Simulation summary

monoclinic C11H6N2O [P2_1/c] by r²SCAN+rVV10 -> effective mass of electrons along the crystallographic b axis 1.5 m₀, m_e* along a 14 m₀
monoclinic Cs2HoTmSe4 [P2/m] by r²SCAN+rVV10 -> effective mass of electrons along the crystallographic b axis 0.41 m₀, effective mass of electrons at an angle of 3° to the crystallographic a axis 0.42 m₀, electron effective mass in a direction tilted 3 degrees from the perpendicular to the ab plane 0.54 m₀
monoclinic Pb3Fe2(PO4)4 [P2_1/c] by r²SCAN+U -> electron effective mass along the c axis 29 m₀
monoclinic Zn2MnI6 [C2/m] by r²SCAN+U+rVV10 -> effective mass of electrons along the crystallographic b axis 0.26 m₀, electron effective mass along the c axis 0.49 m₀, effective electron mass along a* 1.4 m₀
tetragonal Sr2CuTeO6 [I4/m] by r²SCAN -> electron mass m* in the basal (ab) plane 5.5 m₀, electron effective mass along the c axis 34 m₀
CsSrSmBr6 [P-31c] by r²SCAN+rVV10 -> electron mass m* in the basal (ab) plane 8.6 m₀, electron effective mass along the c axis 12 m₀
tetragonal Sr3AsBrCl2 [P4/mmm] by r²SCAN+rVV10 -> electron mass m* in the basal (ab) plane 0.32 m₀, electron effective mass along the c axis 1.7 m₀
triclinic C12H13N7O3 [P-1] by r²SCAN+rVV10 -> electron mass 8° off the [011] direction 5.9 m₀, electron mass 23° off the [01−1] direction 12 m₀, m_e* at 6° from the (100) plane normal 32 m₀
GeSb [C2/m] by r²SCAN+rVV10 -> effective mass m_n* for electrons 3° away from the c axis 0.21 m₀, m_e* at 3° from the (100) plane normal 0.30 m₀, effective mass of electrons along the crystallographic b axis 0.54 m₀
monoclinic C3H4KN7O [P2_1] by r²SCAN+rVV10 -> electron mass 21° off the [10−1] direction 5.3 m₀, effective mass of electrons along the crystallographic b axis 6.2 m₀, electron mass 19° off the [101] direction 8.1 m₀
orthorhombic perovskite LaInO3 by r²SCAN -> m_e* along a 0.42 m₀, effective mass of electrons along the crystallographic b axis 0.52 m₀, electron effective mass along the c axis 0.52 m₀
orthorhombic Mg6Bi3Sb [Cmc2_1] by r²SCAN+rVV10 -> electron effective mass along the c axis 0.20 m₀, effective mass of electrons along the crystallographic b axis 0.22 m₀, m_e* along a 0.45 m₀
monoclinic K3Al4(PO4)2F9 [P2_1/m] by r²SCAN -> effective mass of electrons at an angle of 15° to the crystallographic a axis 0.53 m₀, electron mass transverse to that direction 0.54 m₀
triclinic Li3Mn3Ti2O10 [P-1] by r²SCAN+U -> electron mass 5° off the [10−1] direction 8.3 m₀, m_e* at 11° from b 14 m₀
monoclinic K2AuAlCl6 [C2] by r²SCAN+rVV10 -> m_e* at 20° from the (100) plane normal 0.59 m₀, effective mass m_n* for electrons 20° away from the c axis 1.1 m₀, effective mass of electrons along the crystallographic b axis 1.5 m₀
KNa2TlI4 [P2/m] by r²SCAN+rVV10 -> electron mass 6° off the [101] direction 0.31 m₀, effective mass of electrons along the crystallographic b axis 1.0 m₀, electron mass 8° off the [10−1] direction 1.1 m₀